Simulation summary

r2SCAN+rVV10 gives a surface Al atom (bonded to 3 O, and to I of the adsorbate; 0.4 Å above the adsorbate-free surface's top heavy atom; one of 3 alike) beside intact adsorbed HfI4 on bare alpha-Al₂O₃ (0001) (adsorbed at a surface density of 0.73 × 10¹⁴ per cm²) (remark: at best metastable, as a reacted form is lower) a shortest bond length Al-O of 1.69 Å, a longest bond length Al-O of 1.82 Å and a bond length Al-I (to the adsorbate) of 2.66 Å.